DFT results

Task: estimate the r2SCAN molecular dynamics result for the recoil ejection of SiCl from the surface of α-cristobalite SiO$_{2}$(101) at a coverage of 4.9 Cl/nm² (T = 0 K, supercell area 1.63 nm², outward normal recoil of the whole SiCl species, with its Si atom 1.88 Å deeper than the topmost atom and 3 Si–O bonds to the surface) (remark: not checked against measurements; it's so stretched that it may come apart).
Answer: estimated final outward KE of escaped SiCl following a recoil of 39.05 eV 15.88 eV